Computed values

Calculations on ordered Ba0.5Ca0.5SnTe2 (P2/m) with r²SCAN+SOC yield a volume of 35.7 Å³/atom.